Crystal & System & Method & Remark & Log10 of the backward rate constant in s⁻¹ (300 °C, per site at unit coverages) \\
\hline
the reaction HCOOH* → HCOO* + H* on Mo(110) precovered with 6.2 O per nm² & 1.12 nm² cell & harmonic transition-state theory on optB88-vdW//rev-vdW-DF2 & the same calculation in rev-vdW-DF2 missed its lab check on clean surfaces' barriers; the barrier may be too high, as the path starts above the reactants' lowest state & -0.1 \\